Calculated properties

Crystal & Space group & Functional & Formation energy [eV per atom] \\
\hline
orthorhombic Mg$_2$Zn$_7$InSbTeO$_{16}$ & C222$_1$ & DFT-HSE06 & -1.67 \\
hexagonal Cs$_2$Nb$_3$Sb$_3$ & P$\bar{6}$m2 & r2SCAN+rVV10 & -0.36 \\
barium nickel trioxide (BaNiO₃) & Pnma & r2SCAN+U & -1.88 \\
monoclinic BiTeSe$_4$ & P2/m & optB86b-vdW & -0.09 \\
trigonal MnPo$_2$ & P$\bar{3}$m1 & r2SCAN+rVV10 & -0.23 \\
monoclinic CsTi$_3$Sb$_3$ & C2/m & r2SCAN+rVV10 & -0.57 \\
Na12(CN2)5 & C2/m & DFT-r2SCAN & -0.51 \\
W3S7Br4 & P21/m & HSE06+D3 & -0.54 \\
monoclinic Sr$_2$La$_2$Mg$_2$TaSbO$_{12}$ & P2$_1$ & DFT-HSE06 & -2.95 \\
monoclinic Al$_{15}$Ti$_8$SbO$_{40}$ & Pm & DFT-HSE06 & -3.04 \\
hexagonal LaB$_3$N$_4$ & P$\bar{6}$2c & DFT-r2SCAN & -1.35 \\
monoclinic Ta$_3$NbC & C2/m & DFT-r2SCAN & -0.33 \\
hexagonal NaB$_3$C$_2$N$_2$ & P$\bar{6}$ & DFT-r2SCAN & -0.76 \\
orthorhombic Cu$_4$TiTe$_2$S$_2$ & Fmm2 & DFT-HSE06 & -0.56 \\
calcium-ferrite-type CaCo$_2$O$_4$ & - & r2SCAN+U & -1.84 \\
BiSb4(N2)(N3)11 & P1 & r2SCAN+rVV10 & 0.58 \\